DFT results

6R-TaS₂ [R3m] / r2SCAN+D3(BJ) / formation energy from the elements: -1.26 eV per atom [lab value: TaS2 (phase not stated): formation enthalpy = -354 kJ/mol (298.15 K)]